ωB97X-D3(BJ) run on gaseous SiHBr2, name: dibromosilyl radical finished: Hirshfeld charge on the Si atom = 0.23 e, Hirshfeld charge on the H atom = -0.05 e, Hirshfeld charge on each Br atom = -0.09 e, Hirshfeld spin population on the Si atom = 0.69, Hirshfeld spin population on the H atom = 0.07, Hirshfeld spin population on each Br atom = 0.12
ωB97X-D3(BJ) run on gaseous Si(CF3)F⁺, doublet, cation of: fluoro(trifluoromethyl)silicon finished: Hirshfeld charge on the Si atom = 0.80 e, Hirshfeld charge on the trifluoromethyl ligand = 0.30 e, Hirshfeld charge on the lone F on the central Si = -0.10 e, Hirshfeld spin population on the Si atom = 0.43, Hirshfeld spin population on the trifluoromethyl ligand = 0.53, Hirshfeld spin population on the lone F on the central Si = 0.04
ωB97X-D3(BJ) run on gaseous Si(OEt)3, name: triethoxosilicon finished: Hirshfeld charge on the Si atom = 0.39 e, Hirshfeld charge on each ethoxo ligand = -0.13 e, Hirshfeld spin population on the Si atom = 0.70, Hirshfeld spin population on each ethoxo ligand = 0.1
ωB97X-D3(BJ) run on gaseous SiI(OMe)2⁺, singlet, cation of: iododimethoxosilicon finished: Hirshfeld charge on the Si atom = 0.67 e, Hirshfeld charge on the I atom = 0.23 e, Hirshfeld charge on each methoxo ligand = 0.04 e
ωB97X-D3(BJ) run on gaseous SiMeEt⁺, doublet, cation of: ethyl(methyl)silicon finished: Hirshfeld charge on the Si atom = 0.70 e, Hirshfeld charge on the methyl ligand = 0.12 e, Hirshfeld charge on the ethyl ligand = 0.18 e, Hirshfeld spin population on the Si atom = 0.72, Hirshfeld spin population on the methyl ligand = 0.13, Hirshfeld spin population on the ethyl ligand = 0.16
ωB97X-D3(BJ) run on gaseous SiMe2(NHtBu)⁺, singlet, cation of: (tert-butylamido)dimethylsilicon finished: Hirshfeld charge on the Si atom = 0.65 e, Hirshfeld charge on each methyl ligand = 0.07 e, Hirshfeld charge on the tert-butylamido ligand = 0.20 e
ωB97X-D3(BJ) run on gaseous SiHI, name: iodosilylene finished: Hirshfeld charge on the Si atom = 0.19 e, Hirshfeld charge on the H atom = -0.10 e, Hirshfeld charge on the I atom = -0.10 e
ωB97X-D3(BJ) run on gaseous SiEt(NMe2)2⁻, singlet, anion of: bis(dimethylamido)(ethyl)silicon finished: Hirshfeld charge on the Si atom = -0.03 e, Hirshfeld charge on the ethyl ligand = -0.29 e, least positive Hirshfeld charge on one dimethylamido ligand = -0.35 e, most positive Hirshfeld charge on one dimethylamido ligand = -0.33 e
ωB97X-D3(BJ) run on gaseous Si(CF3)⁺, singlet, rearranged, cation of: (trifluoromethyl)silicon finished: Hirshfeld charge on the Si atom = 0.70 e
ωB97X-D3(BJ) run on gaseous SiCl2(OMe2), name: dichloro(dimethyl ether)silicon finished: Hirshfeld charge on the Si atom = 0.15 e, least positive Hirshfeld charge on one Cl atom = -0.21 e, most positive Hirshfeld charge on one Cl atom = -0.19 e, Hirshfeld charge on the dimethyl ether ligand = 0.25 e
ωB97X-D3(BJ) run on gaseous SiBrI, name: bromoiodosilylene finished: Hirshfeld charge on the Si atom = 0.21 e, Hirshfeld charge on the Br atom = -0.12 e, Hirshfeld charge on the I atom = -0.09 e
ωB97X-D3(BJ) run on gaseous SiCpF2⁻, singlet, rearranged, anion of: (cyclopentadienyl)difluorosilicon finished: Hirshfeld charge on the Si atom = 0.08 e, Hirshfeld charge on each F atom = -0.29 e
ωB97X-D3(BJ) run on gaseous SiMe2(NHMe)⁺, singlet, cation of: dimethyl(methylamido)silicon finished: Hirshfeld charge on the Si atom = 0.67 e, Hirshfeld charge on each methyl ligand = 0.09 e, Hirshfeld charge on the methylamido ligand = 0.15 e
ωB97X-D3(BJ) run on gaseous Si(O)MeCl⁺, doublet, cation of: chloro(methyl)oxosilicon finished: Hirshfeld charge on the Si atom = 0.74 e, Hirshfeld charge on the O atom = -0.06 e, Hirshfeld charge on the methyl ligand = 0.19 e, Hirshfeld charge on the Cl atom = 0.13 e, Hirshfeld spin population on the Si atom = 0.05, Hirshfeld spin population on the O atom = 0.89
ωB97X-D3(BJ) run on gaseous SiMe2(NC4H8)⁺, singlet, cation of: dimethyl(pyrrolidino)silicon finished: Hirshfeld charge on the Si atom = 0.64 e, Hirshfeld charge on each methyl ligand = 0.08 e, Hirshfeld charge on the pyrrolidino ligand = 0.21 e
ωB97X-D3(BJ) run on gaseous SiF3(StBu)⁻, doublet, in loosely held pieces, anion of: (tert-butanethiolato)trifluorosilane finished: Hirshfeld charge on the Si atom = 0.38 e, Hirshfeld charge on each F atom = -0.24 e, Hirshfeld spin population on the Si atom = 0.00, Hirshfeld spin population on each F atom = 0.00
ωB97X-D3(BJ) run on gaseous Si(OEt)2⁺, doublet, cation of: diethoxosilicon finished: Hirshfeld charge on the Si atom = 0.73 e, Hirshfeld charge on each ethoxo ligand = 0.13 e, Hirshfeld spin population on the Si atom = 0.69, Hirshfeld spin population on each ethoxo ligand = 0.16
ωB97X-D3(BJ) run on gaseous SiN⁻, singlet, anion of: silicon mononitride finished: Hirshfeld charge on the Si atom = -0.31 e, Hirshfeld charge on the N atom = -0.69 e
ωB97X-D3(BJ) run on gaseous SiF2I2, name: difluorodiiodosilane finished: Hirshfeld charge on the Si atom = 0.39 e, Hirshfeld charge on each F atom = -0.18 e, Hirshfeld charge on each I atom = -0.02 e
ωB97X-D3(BJ) run on gaseous SiOI2⁻, doublet, anion of: diiodooxosilicon finished: Hirshfeld charge on the Si atom = 0.12 e, Hirshfeld charge on the O atom = -0.55 e, Hirshfeld charge on each I atom = -0.29 e, Hirshfeld spin population on the Si atom = 0.51, Hirshfeld spin population on the O atom = 0.14, Hirshfeld spin population on each I atom = 0.17
ωB97X-D3(BJ) run on gaseous SiCl3(StBu)⁺, doublet, cation of: (tert-butanethiolato)trichlorosilane finished: Hirshfeld charge on the Si atom = 0.37 e, Hirshfeld charge on each Cl atom = 0.00 e, Hirshfeld charge on the tert-butanethiolato ligand = 0.62 e, Hirshfeld spin population on the Si atom = 0.03, Hirshfeld spin population on each Cl atom = 0.00, Hirshfeld spin population on the tert-butanethiolato ligand = 0.92
ωB97X-D3(BJ) run on gaseous SiCl2(PMe3), name: dichloro(trimethylphosphine)silicon finished: Hirshfeld charge on the Si atom = 0.03 e, Hirshfeld charge on each Cl atom = -0.21 e, Hirshfeld charge on the trimethylphosphine ligand = 0.40 e
ωB97X-D3(BJ) run on gaseous SiOClBr, name: bromochlorooxosilicon finished: Hirshfeld charge on the Si atom = 0.50 e, Hirshfeld charge on the O atom = -0.45 e, Hirshfeld charge on the Cl atom = -0.04 e, Hirshfeld charge on the Br atom = -0.01 e
ωB97X-D3(BJ) run on gaseous SiHFClI, name: chlorofluoroiodosilane finished: Hirshfeld charge on the Si atom = 0.38 e, Hirshfeld charge on the H atom = -0.05 e, Hirshfeld charge on the F atom = -0.19 e, Hirshfeld charge on the Cl atom = -0.10 e, Hirshfeld charge on the I atom = -0.04 e